Computed values

Task: estimate the r2SCAN meta-GGA result for a MgZrIrGa(11-22) slab [P-3].
Answer: WF 3.2 eV

Q: What does r2SCAN meta-GGA give for a Hf5Ge3C(10-10) slab [P6_3/mcm]?
A: The WF is 4.4 eV.